Within PBEsol, harmonic, LaSn₂Zn₂ in I4/mmm, #139 is found to have a PBEsol frequency of the lowest zone-center optical mode (imaginary given as negative) of 66 cm-1, a highest Γ-point phonon frequency without LO-TO splitting (PBEsol) of 247 cm-1, a PBEsol-calculated frequency of the lowest-lying cell-doubling phonon (negative for an unstable mode) of 45 cm-1, a most negative imaginary-mode wavenumber calculated with the PBEsol functional (0 if none) of 0 cm-1, a highest phonon frequency calculated with PBEsol of 249 cm-1 and a ⟨ω_ph⟩ from PBEsol of 110 cm-1. Within PBEsol, harmonic, BaPPt in P-6m2, #187 is found to have a PBEsol frequency of the lowest zone-center optical mode (imaginary given as negative) of 87 cm-1, a highest Γ-point phonon frequency without LO-TO splitting (PBEsol) of 296 cm-1, a PBEsol-calculated frequency of the lowest-lying cell-doubling phonon (negative for an unstable mode) of 57 cm-1, a most negative imaginary-mode wavenumber calculated with the PBEsol functional (0 if none) of 0 cm-1, a highest phonon frequency calculated with PBEsol of 326 cm-1 and a ⟨ω_ph⟩ from PBEsol of 134 cm-1. Within PBEsol, harmonic, ZnNiF6 in P312 is found to have a PBEsol frequency of the lowest zone-center optical mode (imaginary given as negative) of 127 cm-1, a highest Γ-point phonon frequency without LO-TO splitting (PBEsol) of 601 cm-1, a PBEsol-calculated frequency of the lowest-lying cell-doubling phonon (negative for an unstable mode) of 69 cm-1, a most negative imaginary-mode wavenumber calculated with the PBEsol functional (0 if none) of 0 cm-1, a highest phonon frequency calculated with PBEsol of 654 cm-1 and a ⟨ω_ph⟩ from PBEsol of 313 cm-1. Within PBEsol, harmonic, AlF₆KRb₂ in Fm-3m, #225 is found to have a PBEsol frequency of the lowest zone-center optical mode (imaginary given as negative) of -31 cm-1, a highest Γ-point phonon frequency without LO-TO splitting (PBEsol) of 563 cm-1, a PBEsol-calculated frequency of the lowest-lying cell-doubling phonon (negative for an unstable mode) of -22 cm-1, a most negative imaginary-mode wavenumber calculated with the PBEsol functional (0 if none) of -31 cm-1 and a highest phonon frequency calculated with PBEsol of 629 cm-1. La₇Lu in Fm-3m, #225 was studied in PBEsol, harmonic, where its PBEsol frequency of the lowest zone-center optical mode (imaginary given as negative) equals 27 cm-1, its highest Γ-point phonon frequency without LO-TO splitting (PBEsol) equals 99 cm-1, its PBEsol-calculated frequency of the lowest-lying cell-doubling phonon (negative for an unstable mode) equals 36 cm-1, its most negative imaginary-mode wavenumber calculated with the PBEsol functional (0 if none) equals 0 cm-1, its highest phonon frequency calculated with PBEsol equals 99 cm-1 and its ⟨ω_ph⟩ from PBEsol equals 62 cm-1. B₂Be₂Nb in I4/mmm, #139 was studied in PBEsol, harmonic, where its PBEsol frequency of the lowest zone-center optical mode (imaginary given as negative) equals 357 cm-1, its highest Γ-point phonon frequency without LO-TO splitting (PBEsol) equals 828 cm-1, its PBEsol-calculated frequency of the lowest-lying cell-doubling phonon (negative for an unstable mode) equals 155 cm-1, its most negative imaginary-mode wavenumber calculated with the PBEsol functional (0 if none) equals 0 cm-1, its highest phonon frequency calculated with PBEsol equals 828 cm-1 and its ⟨ω_ph⟩ from PBEsol equals 488 cm-1. Within PBEsol, harmonic, CaCuSb in P63/mmc (element: Sb) is found to have a PBEsol frequency of the lowest zone-center optical mode (imaginary given as negative) of 37 cm-1, a highest Γ-point phonon frequency without LO-TO splitting (PBEsol) of 221 cm-1, a PBEsol-calculated frequency of the lowest-lying cell-doubling phonon (negative for an unstable mode) of 44 cm-1, a most negative imaginary-mode wavenumber calculated with the PBEsol functional (0 if none) of 0 cm-1, a highest phonon frequency calculated with PBEsol of 222 cm-1 and a ⟨ω_ph⟩ from PBEsol of 134 cm-1. Ra2SrCl6 in Immm was studied in PBEsol, harmonic, where its PBEsol frequency of the lowest zone-center optical mode (imaginary given as negative) equals 47 cm-1, its highest Γ-point phonon frequency without LO-TO splitting (PBEsol) equals 186 cm-1, its PBEsol-calculated frequency of the lowest-lying cell-doubling phonon (negative for an unstable mode) equals 30 cm-1, its most negative imaginary-mode wavenumber calculated with the PBEsol functional (0 if none) equals 0 cm-1, its highest phonon frequency calculated with PBEsol equals 202 cm-1 and its ⟨ω_ph⟩ from PBEsol equals 118 cm-1. η-MgZn2 in P63/mmc was studied in PBEsol, harmonic, where its PBEsol frequency of the lowest zone-center optical mode (imaginary given as negative) equals 78 cm-1, its highest Γ-point phonon frequency without LO-TO splitting (PBEsol) equals 270 cm-1, its PBEsol-calculated frequency of the lowest-lying cell-doubling phonon (negative for an unstable mode) equals 49 cm-1, its most negative imaginary-mode wavenumber calculated with the PBEsol functional (0 if none) equals 0 cm-1, its highest phonon frequency calculated with PBEsol equals 270 cm-1 and its ⟨ω_ph⟩ from PBEsol equals 155 cm-1. Within PBEsol, harmonic, CaHPd₃ in Pm-3m, #221 (element: H) is found to have a PBEsol frequency of the lowest zone-center optical mode (imaginary given as negative) of -65 cm-1, a highest Γ-point phonon frequency without LO-TO splitting (PBEsol) of 231 cm-1, a PBEsol-calculated frequency of the lowest-lying cell-doubling phonon (negative for an unstable mode) of 41 cm-1 and a highest phonon frequency calculated with PBEsol of 334 cm-1. Within PBEsol, harmonic, TaNbSn in Cmcm (element: Sn) is found to have a PBEsol frequency of the lowest zone-center optical mode (imaginary given as negative) of 88 cm-1, a highest Γ-point phonon frequency without LO-TO splitting (PBEsol) of 216 cm-1, a PBEsol-calculated frequency of the lowest-lying cell-doubling phonon (negative for an unstable mode) of 63 cm-1, a most negative imaginary-mode wavenumber calculated with the PBEsol functional (0 if none) of 0 cm-1, a highest phonon frequency calculated with PBEsol of 222 cm-1 and a ⟨ω_ph⟩ from PBEsol of 150 cm-1. OsSnZr in P-62m, #189 (element: Sn) was studied in PBEsol, harmonic, where its PBEsol frequency of the lowest zone-center optical mode (imaginary given as negative) equals 88 cm-1, its highest Γ-point phonon frequency without LO-TO splitting (PBEsol) equals 234 cm-1, its PBEsol-calculated frequency of the lowest-lying cell-doubling phonon (negative for an unstable mode) equals 27 cm-1, its most negative imaginary-mode wavenumber calculated with the PBEsol functional (0 if none) equals 0 cm-1, its highest phonon frequency calculated with PBEsol equals 251 cm-1 and its ⟨ω_ph⟩ from PBEsol equals 146 cm-1. rock-salt NTi in Fm-3m, #225 (element: N) was studied in PBEsol, harmonic, where its PBEsol frequency of the lowest zone-center optical mode (imaginary given as negative) equals 535 cm-1, its highest Γ-point phonon frequency without LO-TO splitting (PBEsol) equals 535 cm-1, its PBEsol-calculated frequency of the lowest-lying cell-doubling phonon (negative for an unstable mode) equals 198 cm-1, its most negative imaginary-mode wavenumber calculated with the PBEsol functional (0 if none) equals 0 cm-1, its highest phonon frequency calculated with PBEsol equals 606 cm-1 and its ⟨ω_ph⟩ from PBEsol equals 400 cm-1. Ac₂CsNaO₄ in P3m1, #156 was studied in PBEsol, harmonic, where its PBEsol frequency of the lowest zone-center optical mode (imaginary given as negative) equals 23 cm-1, its highest Γ-point phonon frequency without LO-TO splitting (PBEsol) equals 401 cm-1, its PBEsol-calculated frequency of the lowest-lying cell-doubling phonon (negative for an unstable mode) equals 8 cm-1, its most negative imaginary-mode wavenumber calculated with the PBEsol functional (0 if none) equals 0 cm-1, its highest phonon frequency calculated with PBEsol equals 449 cm-1 and its ⟨ω_ph⟩ from PBEsol equals 190 cm-1. Within PBEsol, harmonic, CdF₄Li₂ in C2/m, #12 is found to have a PBEsol frequency of the lowest zone-center optical mode (imaginary given as negative) of 67 cm-1, a highest Γ-point phonon frequency without LO-TO splitting (PBEsol) of 509 cm-1, a PBEsol-calculated frequency of the lowest-lying cell-doubling phonon (negative for an unstable mode) of 41 cm-1, a most negative imaginary-mode wavenumber calculated with the PBEsol functional (0 if none) of 0 cm-1, a highest phonon frequency calculated with PBEsol of 598 cm-1 and a ⟨ω_ph⟩ from PBEsol of 270 cm-1. Within PBEsol, harmonic, Li₃Sb₂Y in P-3m1, #164 (element: Sb) is found to have a PBEsol frequency of the lowest zone-center optical mode (imaginary given as negative) of 95 cm-1, a highest Γ-point phonon frequency without LO-TO splitting (PBEsol) of 403 cm-1, a PBEsol-calculated frequency of the lowest-lying cell-doubling phonon (negative for an unstable mode) of 49 cm-1, a most negative imaginary-mode wavenumber calculated with the PBEsol functional (0 if none) of 0 cm-1, a highest phonon frequency calculated with PBEsol of 415 cm-1 and a ⟨ω_ph⟩ from PBEsol of 210 cm-1.